the reaction Al(C2H5)Cl* → AlCl* + C2H5* on Al-terminated γ-TiAl(110) by rev-vdW-DF2 (remark: this method puts whole depositions too far uphill) → surface reaction energy ΔE, each adsorbate in its own cell 0.36 eV
reaction CH2C* → CH2* + C* on Si-terminated TiSi(210) (axes b < c < a) by r²SCAN+rVV10//rev-vdW-DF2 (remark: not checked against measurements; the surface itself rearranges) → surface reaction energy ΔE, each adsorbate in its own cell 0.64 eV
H/Si(001)-(2×1), H-covered everywhere but the reaction site, reaction SiH2CH3* → SiH* + CH4(g) (elimination from an adsorbed fragment; the group's CH3 leaves with one of its own H atoms) at the two atoms of one dimer (Ge-SiH2CH3 and Ge-H), surface supercell of 2.36 nm² by RPBE//r²SCAN+rVV10 (remark: not checked against measurements) → reaction energy with products at infinite separation 1.47 eV, surface reaction energy excluding product desorption 1.55 eV, desorption energy E<sub>des</sub> (gaseous product) -0.08 eV
amorphous Si3N4 with 4.3 NH2 and 4.3 NH per nm², reaction Ru(tmm)(CO)3 → Ru(tmm)(CO)2* + CO (Ru(tmm)(CO)3 = tricarbonyl(trimethylenemethane)ruthenium) at a full inhibitor layer of benzotriazole (bound by benzotriazole + NH2* → C6H4N3* + NH3; 3.4 per nm²), less one molecule per cell,, 1.16 nm² cell by optB88-vdW//r²SCAN+rVV10 (remark: not checked against measurements; its edge-sharing tetrahedra may be unusually reactive; one patch of a glass that a learned potential made; the slab has a lower form) → ΔE, separated reactants → adsorbed products 0.23 eV, reaction energy including product desorption, relative to the separated reactants 0.43 eV
amorphous HfO2 with 6.7 OH per nm², reaction [C2H5O]* + HfCp(NMe2)3 → NMe2* + [C2H5O]Hf(C5H5)(NMe2)2 (HfCp(NMe2)3 = (cyclopentadienyl)tris(dimethylamido)hafnium) at a full inhibitor layer of ethanol (bound by EtOH + OH* → C2H5O* + H2O; 5.9 per nm²), 1.19 nm² cell by HSE06-D3(BJ)//r²SCAN+rVV10 (remark: not checked against measurements; in the adsorbed product the ligand only bridges to the surface; one patch of a glass that a learned potential made) → ΔE, separated reactants → adsorbed products 2.02 eV
glassy AlN, reaction Al-N + H2 → Al-H + H-N of one molecule with one Al-N bond, lowest located in a site search for this bond type by r²SCAN on r²SCAN+rVV10 geometries (remark: the same calculation in r2SCAN+rVV10 missed its lab check on reaction energies; a learned potential made the glass; the search is unsure in glasses with a metal; the attacked bond doesn't fully break) → E(product) − E(empty glass) − E(free molecule) -0.87 eV
formation of HCHO* and H* from CH<sub>2</sub>OH* on the Mo/N-terminated β-Mo<sub>2</sub>N(001) slab by r²SCAN+rVV10//rev-vdW-DF2 (remark: not checked against measurements; the program warned about an electronic state) → surface reaction energy ΔE, each adsorbate in its own cell -0.89 eV
amorphous SiO<sub>2</sub> with 4.1 OH/nm², reaction O-H* + Hf(NEtMe)4 → O-Hf(NEtMe)3* + HNEtMe (with further changes of bonds; Hf(NEtMe)4 = tetrakis(ethylmethylamido)hafnium), supercell area of 1.45 nm² by ωB97M-V//r²SCAN+rVV10 (remark: not checked against measurements; one patch of a glass that a learned potential made; other bonds change too; the slab has a lower form) → ΔE, separated reactants → adsorbed products -3.53 eV, reaction energy including product desorption, relative to the separated reactants -2.01 eV, desorption energy E<sub>des</sub> of the gas-phase product 1.51 eV
reaction Ti(CH3CH(CH3)O)* → Ti(CH3C(CH3)O)* + H* on Si-terminated C49-TiSi2(021) (axes a < c < b) by optB88-vdW//rev-vdW-DF2 (remark: this method puts whole depositions too far uphill) → surface reaction energy ΔE, each adsorbate in its own cell 0.31 eV
dissociation of adsorbed SiBrI<sub>3</sub> into SiI<sub>3</sub>* and Br* on Si-terminated t-WSi<sub>2</sub>(112) (tetragonal) by optB88-vdW//rev-vdW-DF2 (remark: not checked against measurements; an adsorbate has partly split) → surface reaction energy ΔE, each adsorbate in its own cell -0.38 eV
conversion of the ring species cyclo[CCH(O)CHCH<sub>2</sub>CHCH]* to cyclo[CCH(O)CHCHCHCH]* with release of H* onto Ir(211) by RPBE//rev-vdW-DF2 (remark: not checked against measurements) → surface reaction energy ΔE, each adsorbate in its own cell -0.48 eV
CH<sub>3</sub>OH* → CH<sub>3</sub>* + OH* on Al/Ni-terminated NiAl(110) by RPBE//rev-vdW-DF2 (remark: not checked against measurements) → surface reaction energy ΔE, each adsorbate in its own cell -0.08 eV
Re(0001) with 3.8 F per nm² on its terrace, etch step *ReF2 + *F → ReF3(g) (the Re is an adatom, and takes F from the terrace), 1.05 nm² cell by r²SCAN+rVV10 (remark: not checked against measurements; a structure isn't fully relaxed) → reaction energy excluding product desorption 0.14 eV
elementary step CH<sub>3</sub>C(C)CHC(CH<sub>3</sub>)CHO* + * → CH<sub>3</sub>C(C)CHC(CH<sub>3</sub>)CO* + H* on Ru(0001) by rev-vdW-DF2 (remark: not checked against measurements) → surface reaction energy ΔE, each adsorbate in its own cell -0.69 eV
dissociation of adsorbed CNC(CH3)NC into adsorbed CNC(CH2)NC and H on O-precovered Rh(111) (9.9 O atoms per nm²), 1.01 nm² surface supercell by r²SCAN+rVV10//rev-vdW-DF2 (remark: not checked against measurements; the layer rearranges into a higher form than its reference, and a lower one may exist; the search may have missed a lower arrangement of the layer; the slab's lower magnetic state isn't used) → surface reaction energy ΔE, each adsorbate in its own cell 1.24 eV
the reaction CH3N(C)CH3* → CH3N(C)CH2* + H* on W(110) by rev-vdW-DF2 (remark: not checked against measurements) → surface reaction energy ΔE, each adsorbate in its own cell -0.36 eV
the reaction NH2* + O* → NH* + OH* on Cu(111) by r²SCAN+rVV10//rev-vdW-DF2 (remark: not checked against measurements) → surface reaction energy ΔE, each adsorbate in its own cell -0.21 eV
amorphous Al<sub>2</sub>O<sub>3</sub> with 7.2 OH/nm², reaction O-H* + GaMe3 → O-GaMe2* + CH4 (GaMe3 = trimethylgallium), supercell area of 1.11 nm² by ωB97M-V//r²SCAN+rVV10 (remark: not checked against measurements; one patch of a glass that a learned potential made; the slab has a lower form) → ΔE, separated reactants → adsorbed products -2.52 eV, reaction energy including product desorption, relative to the separated reactants -2.32 eV, desorption energy E<sub>des</sub> of the gas-phase product 0.20 eV
clean TiN(100) surface, reaction iPrOH → C3H7O* + H* (by C-H scission, with the H going to the surface's N; iPrOH = isopropanol), supercell area of 1.16 nm² by optB88-vdW//r²SCAN+rVV10 (remark: not checked against measurements; its electronic state is in doubt) → ΔE, separated reactants → adsorbed products 0.24 eV
the reaction OSiO* → SiO* + O* on Ni/Si-terminated NiSi(111) by r²SCAN+rVV10//rev-vdW-DF2 (remark: not checked against measurements) → surface reaction energy ΔE, each adsorbate in its own cell -0.51 eV
reaction IrF* + H* → Ir* + HF* on Al/Ir-terminated IrAl(110) by RPBE//rev-vdW-DF2 (remark: this method puts whole depositions too far uphill) → surface reaction energy ΔE, each adsorbate in its own cell 1.19 eV
reaction ZrI4* + SiH3* → ZrI3* + SiH3I* on Si-terminated ZrSi2(021) (axes c < a < b) by r²SCAN+rVV10//rev-vdW-DF2 (remark: this method puts whole depositions too far uphill) → surface reaction energy ΔE, each adsorbate in its own cell 1.06 eV
reaction dmbd* → CH3C(CH)C(CH2)CH3* + H* on Ru/Si-terminated CsCl-type RuSi(110), dmbd: 2,3-dimethylbutadiene by rev-vdW-DF2 (remark: not checked against measurements) → surface reaction energy ΔE, each adsorbate in its own cell 0.41 eV
Mo(C<sub>2</sub>H<sub>5</sub>)* → Mo* + C<sub>2</sub>H<sub>5</sub>* on the Mo(110) surface by r²SCAN+rVV10//rev-vdW-DF2 (remark: this method puts whole depositions too far uphill) → surface reaction energy ΔE, each adsorbate in its own cell -0.41 eV
CNH* dissociation into NH* and C* on Co(0001) by RPBE//rev-vdW-DF2 (remark: not checked against measurements) → surface reaction energy ΔE, each adsorbate in its own cell 0.18 eV
bond scission of adsorbed Si<sub>3</sub>H<sub>8</sub> that gives SiH<sub>3</sub>SiH<sub>2</sub>* and SiH<sub>3</sub>* on the Si-terminated (111) surface of NiSi<sub>2</sub> by rev-vdW-DF2 (remark: not checked against measurements) → surface reaction energy ΔE, each adsorbate in its own cell -1.00 eV
hydroxylated bixbyite Y<sub>2</sub>O<sub>3</sub>(111) with 3.1×10¹⁴ cm⁻² bridging OH groups, reaction O-H* + HfCl4 → O-HfCl3* + HCl (first ligand exchange), surface supercell of 1.94 nm² by r²SCAN+rVV10 (remark: not checked against measurements; other bonds change too) → E<sub>rxn</sub> (separated products vs. separated reactants) -1.67 eV, reaction energy ΔE, separated reactants → adsorbed products (before desorption) -2.15 eV, desorption energy E<sub>des</sub> (gaseous product) 0.48 eV
CHCHCHC* → CHCHCC* + H* on the Si-terminated CoSi<sub>2</sub>(111) surface by rev-vdW-DF2 (remark: not checked against measurements) → surface reaction energy ΔE, each adsorbate in its own cell 0.57 eV
elementary step cyclo[CCCHCHCH]* ⟶ CHCHCHCC* on the Al-terminated (110) facet of Al<sub>3</sub>Ta by rev-vdW-DF2 (remark: not checked against measurements) → surface reaction energy ΔE, each adsorbate in its own cell 0.20 eV
AlH<sub>3</sub>(N(CH<sub>3</sub>)<sub>3</sub>)(ads) → AlH<sub>3</sub>(ads) + N(CH<sub>3</sub>)<sub>3</sub>(ads) on RhAl(110) (Al/Rh-terminated) by optB88-vdW//rev-vdW-DF2 (remark: this method puts whole depositions too far uphill) → surface reaction energy ΔE, each adsorbate in its own cell 0.31 eV
buckled-dimer p(2×2) phase of the clean (100) face of germanium, reaction PH3 → PH2* + H*, supercell area of 1.28 nm² by HSE06-D3(BJ)//r²SCAN+rVV10 (remark: not checked against measurements) → ΔE, separated reactants → adsorbed products -1.39 eV
silicon (100) surface in the 2×1 reconstruction with one chlorine atom at each end of every dimer, etch step (*Si)2(*SiCl)Si• + XeF2(g) → (*Si)2(*SiCl)SiF + XeF(g) (the dangling bond taking F from XeF2), in-plane cell area of 1.18 nm² by rev-vdW-DF2//r²SCAN+rVV10 (remark: not checked against measurements) → energy of reaction for infinitely separated reactants and products -2.91 eV, energy of the adsorbed products relative to the separated reactants -3.09 eV, desorption energy E<sub>des</sub> of the volatile product 0.18 eV